Computed values

| compound | space group | system | method | valence band maximum below the vacuum level [eV] |
|---|---|---|---|---|
| (100)-oriented H4K2Pt surface | P42/mnm, tetragonal | 13.9 Å slab | r²SCAN | 4.9 |
| AcIPt | - | point defect Br_I in a sheet, doped with 12.5% bromine | HSE06 | 4.9 |
| sodium peroxide (NaO) | Immm, orthorhombic | (010) face, 14.5 Å slab | GGA-PBEsol | 3.7 |
| Sn3O4 | P21/c | sheet, 1 layer | HSE06+D3 | 5.8 |
| SnS2 | - | sheet | r²SCAN | 7.1 |
| (010)-oriented Bi2O2Se3Sr2 surface | C2/m, monoclinic | 8.1 Å slab | HSE06 | 4.9 |
| strontium molybdate (SrMoO4) | Cmcm, orthorhombic | (100) face, 11.4 Å slab | r²SCAN | 7.7 |
| strontium orthosilicate (Sr2SiO4) | Fddd, orthorhombic | (010) face, 5.1 Å slab | HSE06 | 6.0 |